DFT results

crystal; space group; case; experiment; functional; remark; result
monoclinic Sc8Ni7CuP8; Pm, No. 6; spin-paired calculation; -; DFT-r2SCAN; -; calculated E_g 0.00 eV
Ta2Se2S; P21/m; -; -; DFT-r2SCAN; -; incompressibility 84 GPa
γ-CuBr; -; -; bulk modulus 39 GPa (zincblende); DFT-r2SCAN; -; incompressibility 50 GPa
Ruddlesden–Popper Sr3Ti2O7; -; (001) surface plane; -; RPBE; on (001), next to O and Sr; RPBE energy of H2 fragments coadsorbed on neighboring sites 0.28 eV